According to DD-PBE0 on HSE06 geometries, Al on B's site next to C on B's site in h-BN (P63/mmc) (at the measured lattice, charge 0, spin 1/2, about C1 symmetry, nucleus: B with 3 N at 1.45 Å, 2.48 Å from the atom with the most spin) has an isotropic hyperfine parameter a for ¹¹B of 1.87 MHz, a dipolar hyperfine coupling T of ¹¹B (A∥ = a<sub>iso</sub> + 2T) of 1.54 MHz, a boron-11 quadrupole coupling constant (QCC) of 3.49 MHz and a net spin within the atom's Voronoi cell of 0.029 electrons.